Calculated properties

Q: What does DFT (r2SCAN) give for calcium uranate (space group #127) (non-spin-polarized)?
A: The mean atomic volume is 12.9 Å³/atom.